Simulation summary

We ran r2SCAN on scheelite lutetium orthovanadate ((110) plane strained biaxially by -2.4%) and found that its lowest optical phonon frequency at Γ (imaginary shown as negative) is 114.8 1/cm, its orientationally averaged electronic relative permittivity εr,∞ is 4.975 and its polarization-averaged long-wavelength refractive index is 2.230.